Simulation summary

According to r2SCAN, Cr2CAs (R-3m) has a net spin moment of 0.00 μB per atom.
At the r2SCAN level, Ni4CuS8 (F-43m) shows a net spin moment of 0.04 μB per atom.
According to r2SCAN+rVV10, Bi2Y5 (C2/c) has a net spin moment of 0.39 μB per atom.
At the r2SCAN level, FeRh2Ir2 (Immm) shows a net spin moment of 0.00 μB per atom.
According to r2SCAN, FeLaSi (Pnma) has a net spin moment of 0.00 μB per atom.
According to r2SCAN+U, PuUNa2Br8 (P2/m) has a net spin moment of 0.67 μB per atom.
At the r2SCAN level, CuCo2Sc3 (P4/mmm) shows a net spin moment of 0.19 μB per atom.
At the r2SCAN level, Mn4Ni8Ga3Ge (R-3m) shows a net spin moment of 1.16 μB per atom.
At the r2SCAN+U level, α1-chromium(II) pyrophosphate (C2/c) shows a net spin moment of 0.00 μB per atom.
According to r2SCAN, BaPuO3 (Pm-3m) has a net spin moment of 0.00 μB per atom.
At the r2SCAN level, NiCoMn6 (P4/mmm) shows a net spin moment of 0.88 μB per atom.
According to r2SCAN+rVV10, MnLa2Sb4 (P-4m2) has a net spin moment of 0.65 μB per atom.
At the r2SCAN+rVV10 level, CH6Br3MnP (P1) shows a net spin moment of 0.00 μB per atom.
At the r2SCAN level, Sc2VGaC (P4/mmm) shows a net spin moment of 0.36 μB per atom.
At the r2SCAN level, Ti9Fe2Ru18B8 (P4/mbm) shows a net spin moment of 0.00 μB per atom. Measurements on Ti9Fe2Ru18B8 (phase not stated) find a saturation moment per atom of 0.0324 μB (5 K, at 7 T).
According to r2SCAN, Pt2RhFe (P4/mmm) has a net spin moment of 1.17 μB per atom.